Simulation summary

* ordered Zr0.5Ti0.5NiGe (P-4m2, tetragonal): MACE-MPA-0+D3(BJ) (machine-learned potential) bulk modulus B0 155 GPa
* delafossite CuGaO2 (R-3m), Re substituting for Ga, 14.3% Re: DFT (r2SCAN) a 3.007 Å, unit-cell edge length c 17.13 Å, mean distance between the dopant and its 6 nearest neighbours 2.066 Å, volumetric strain based on volume per atom 2.696 %
* β-MoMgO4, substitutional Zn impurity at the Mg site (site 2 of 2), site fraction 1/4: DFT (r2SCAN) energy at which optical absorption first reaches 10 per micrometre 4.309 eV, reflectance R at λ = 589 nm 12.99 %, real part of the complex refractive index at 589 nm 2.127, optical extinction coefficient at a wavelength of 589 nm 0.000, real part of the complex refractive index at 193 nm 2.091
* cubic perovskite ZrBaO3, substitutional H impurity at the O site, site fraction 1/24: OFR2 (remark: doubtful) net spin magnetic moment per cell 0.244 Bohr magnetons, largest on-site spin moment 0.042 Bohr magnetons
* Pt2NiZn (P4/mmm), Au substituting for Ni, 1 in 8: DFT (PBEsol) near-Fermi-level density of states (DOS, window half-width ≈ 0.4 eV) 0.914 states/eV per atom, spin polarization near the Fermi level -11.85 %, net spin magnetic moment per cell 4.477 Bohr magnetons, largest on-site spin moment 0.470 Bohr magnetons
* SrZrPdTe3 (P21/m), (010) surface, 8.2 Å film: revTPSS EA 3.8 eV
* La4Po3Te (Pm-3m, cubic): DFT (PBEsol) near-Fermi-level density of states (DOS, window half-width ≈ 0.4 eV) 0.720 states/eV per atom, frequency of the highest optical mode at Γ in the computed cell 139.3 cm⁻¹, enthalpy of mixing ΔH_mix from the Fm-3m end members LaPo and LaTe 5.930 meV/atom
* (101)-oriented intermetallic RhPdBi4 surface (P4/mmm, tetragonal), d_slab = 11.6 Å: DFT (LDA) work function Φ 4.2 eV
* intermetallic TiAu9 (C2/m, monoclinic), substitutional In impurity at the Au site (site 2 of 5), site fraction 1/27: hybrid DFT (HSE06) near-Fermi-level density of states (DOS, window half-width ≈ 0.4 eV) 0.306 states/eV per atom
* ordered NaCdAs0.5P0.5 (P-4m2, tetragonal): LC-ωPBE (remark: doubtful: it includes the strain energy of another functional's geometry) enthalpy of mixing ΔH_mix from the F-43m end members NaCdAs and NaCdP 3.172 meV/atom
* TaNi7 (Fm-3m), neutral Ni-on-Ta antisite, 32-atom cell, Ta-rich: DFT (PBEsol) formation energy E_f 1.5 eV
* ordered YNi2Sn0.5Ge1.5 (P-4m2, tetragonal), neutral antisite Ge on the Ni sublattice (site 2 of 3), supercell size: 30 atoms: DFT (r2SCAN) near-Fermi-level density of states (DOS, window half-width ≈ 0.4 eV) 0.447 states/eV per atom
* α-ZrI2, nanosheet, layer count 1: DFT (LDA) VBM depth below vacuum 4.3 eV
* Cr3CAs (Cmcm, orthorhombic), neutral Cr vacancy defect (15-fold site), supercell size: 30 atoms: DFT (PBEsol) (remark: not the ground state; doubtful) largest host-atom relaxation distance 0.126 Å
* Hf2Nb2VC5 (R-3m), Mo substituting for Nb, 1 in 8: hybrid DFT (HSE06) (remark: doubtful: it includes the strain energy of another functional's geometry) energy of substitution 1.5 eV
* (110)-oriented SnRbCl2I surface (P-1, triclinic), d_slab = 13.8 Å: DFT (r2SCAN) EA 3.0 eV
* Ti2NiPtAl10 (I4/mmm): PBEsol+DMFT largest paramagnetic-state d-shell local moment at long times 0.215 Bohr magnetons, largest instantaneous d-shell magnetic moment 1.669 Bohr magnetons, quasiparticle mass renormalization 1.120
* hafnium titanium molybdenum nitride Hf2TiMoN2 (Amm2, orthorhombic): DFT (PBEsol) near-Fermi-level density of states (DOS, window half-width ≈ 0.2 eV) 0.544 states/eV per atom
* rubidium yttrium thallium sulfide RbY2TlS4 (P-6m2, hexagonal), (11-20)-oriented surface, d_slab = 10.0 Å: GAM VBM depth below vacuum 4.2 eV
* Zn2NiIr2FeTa2 (P-4m2, tetragonal), neutral Ni vacancy defect, supercell size: 32 atoms: BEEF-vdW near-Fermi-level density of states (DOS, window half-width ≈ 0.4 eV) 0.551 states/eV per atom
* chromium boride CrB4 (Immm, orthorhombic), substitutional P impurity at the B site, site fraction 1/24: DFT (PBEsol) near-Fermi-level density of states (DOS, window half-width ≈ 0.4 eV) 0.158 states/eV per atom
* (010)-oriented intermetallic Ta2Co3Cu3 surface (Cm, monoclinic), d_slab = 5.4 Å: DFT (r2SCAN) (remark: doubtful: it includes the strain energy of another functional's geometry) surface formation energy 2.7 J m⁻²
* intermetallic InAuCuBi (P3m1, trigonal), neutral Cu vacancy defect, 36-atom host supercell, chemical potentials taken from the elemental phases: r2SCAN-L (remark: doubtful: it includes the strain energy of another functional's geometry) formation energy E_f -0.1 eV
* (110)-oriented intermetallic Pd4AuCu surface (P4/mmm, tetragonal), d_slab = 11.7 Å: HSEsol work function Φ 5.2 eV